With BEEF-vdW, we obtain for tetragonal PtNi2Si3 (P4/mmm) (remark: without LO-TO splitting) a highest Γ-point phonon frequency of 320 1/cm.
With DFT (r2SCAN), we obtain for monoclinic Sn2Cd2Se3Te (Pm) (in the Zn2Cd2Se3Te lattice) a N(E) within ~0.2 eV of EF of 0.037 states/eV per atom.
Calculations on AcTlSe2 (R-3m) with DFT-PBEsol (remark: doubtful) yield an electron effective mass m* of 0.21 m₀.
Calculations on Ti3Nb2Pd (P4/mmm) with PET-MAD-S 1.6 (machine-learned potential) yield a bulk modulus K of 126 GPa.
With DFT-PBEsol, we obtain for orthorhombic Al5PSb4 (Imm2) a calculated energy band gap of 0.67 eV.
Calculations on SrZn2GaGe (I4mm) with PBEsol+D3(BJ) yield a heat of formation of -0.44 eV/atom.
With MS2, we obtain for zinc-blende SiGe (F-43m) a volume of 21.4 A^3/atom.
Calculations on Cu2Al3 (I4/mmm) with PET-OMat-S (machine-learned potential) yield a volume of 14.1 A^3/atom.
Calculations on tetragonal Au2AgGa (I4/mmm) (in the Pt2AgGa lattice) with hybrid DFT (HSE06) (remark: without LO-TO splitting) yield a highest Γ-point phonon frequency of 205 1/cm.
With DFT (r2SCAN), we obtain for monoclinic B3AlN3As (Pm) a volume of 10.0 A^3/atom.
Calculations on tetragonal Sr2HfZrO6 (I4/m) with DFT-PBEsol yield an average ε∞ of 4.581, a directionally averaged long-wavelength refractive index of 2.140 and a birefringence Δn (ne − no) of 0.034.
Calculations on trigonal LuSc2S3 (P-3m1) with DFT (LDA) yield a N(E) within ~0.2 eV of EF of 0.450 states/eV per atom.
With rev-vdW-DF2, we obtain for trigonal Sn2PtSe6 (P-31m) (-0.75% isotropic strain within the (0001) plane) a strain energy per atom of 1.008 meV atom⁻¹ and an average in-plane normal stress (+ tensile, − compressive) of -0.866 GPa.
Calculations on orthorhombic RbAgH2I4 (I222) with hybrid DFT (HSE06) yield a calculated minimum direct band gap of 3.984 eV.
With rSCAN, we obtain for rhombohedral Cd2Ni3Si (R-3m) a calculated energy band gap of 0.00 eV.
Calculations on NbZr2S3Te3 (Cm) with r2SCAN+D3(BJ) yield a N(E) within ~0.2 eV of EF of 0.463 states/eV per atom.
With AM05, we obtain for tetragonal Mn2AuGe (P4/mmm) a N(E) within ~0.2 eV of EF of 0.608 states/eV per atom, a Fermi velocity averaged over the Fermi surface of 2.944 10⁵ m/s, a near-EF spin polarization of -26.13 % and a largest atomic spin magnetic moment of 2.644 Bohr magnetons.
With DFT-PBEsol, we obtain for rhombohedral Sn2Ge2SSe3 (R3m) (under uniaxial strain of +0.75% in the [11-20] direction) a calculated minimum direct band gap of 0.358 eV.
Calculations on hexagonal Hf2N2Se (P63/mmc) with DFT-PBEsol yield a mh* (harmonic average over directions) of 0.394 m₀, a polycrystalline shear modulus in the Voigt-Reuss-Hill approximation of 77.31 GPa, a modulus of elasticity (Hill average) of 201.3 GPa, an elastic stiffness constant C11 of 280.6 GPa and an elastic stiffness constant C12 of 152.6 GPa.
Calculations on trigonal BaIrSnO6 (P312) with HSEsol (remark: not the ground state) yield a calculated energy band gap of 1.18 eV.
With DFT (r2SCAN), we obtain for tetragonal Zr2AuAs4 (P-4m2) (in the Zr2CuAs4 lattice) a lowest zone-center optical phonon frequency (negative if imaginary) of 60.24 1/cm.
Calculations on tetragonal TaPt (P4/mmm) with DFT (r2SCAN) yield a heat of formation of -0.69 eV/atom.
As measured, GeS2 (phase not stated) has a formation enthalpy of -125.4 kJ/mol (298 K). Calculations on orthorhombic GeS2 (Pna21) with DFT-PBEsol yield a heat of formation of -0.32 eV/atom.
Calculations on tetragonal CaY2Ru (P4/mmm) with PET-OMat-S (machine-learned potential) yield a lowest zone-center optical phonon frequency (negative if imaginary) of 72.09 1/cm.